Computed values

[PBE] Au1 In1 Sn8 (space group C222): average distance d_avg from In to the 8 nearest atoms = 3.115 Å